Computed values

Task: estimate the r²SCAN result for CsRb2Au3 [P4/mmm].
Answer: ΔHf -0.32 eV/atom

Task: estimate the r2SCAN+rVV10 result for triclinic C11H10N2O2S2 [P-1, triclinic].
Answer: ΔHf -0.08 eV/atom

Q: What does r²SCAN give for Heusler Au2ZrIn?
A: The ΔHf is -0.52 eV/atom.

Q: What does r²SCAN give for orthorhombic CaAuSn [Imm2, orthorhombic]?
A: The ΔHf is -0.80 eV/atom.

Q: What does r²SCAN give for tetragonal La3InGa2 [P4/mmm, tetragonal]?
A: The ΔHf is -0.62 eV/atom.

Q: What does r2SCAN+rVV10 give for BaP2 [Pc]?
A: The ΔHf is -1.02 eV/atom.

Task: estimate the r²SCAN result for orthorhombic FeNi4Pt [Cmmm, orthorhombic].
Answer: ΔHf -0.14 eV/atom

Q: What does r2SCAN+rVV10 give for monoclinic ThSnTe3 [P21/m, monoclinic]?
A: The ΔHf is -0.95 eV/atom.

Task: estimate the r²SCAN result for VCo2Cu [Fm-3m].
Answer: ΔHf -0.02 eV/atom

Q: What does r²SCAN give for tetragonal CeCuAs2 [P4/nmm, tetragonal]?
A: The ΔHf is -0.96 eV/atom.

Task: estimate the r²SCAN result for Sc2Ta4Zn3C3 [C2/c].
Answer: ΔHf -0.58 eV/atom

Task: estimate the r²SCAN result for TlY2AgS4 [Cmcm].
Answer: ΔHf -1.62 eV/atom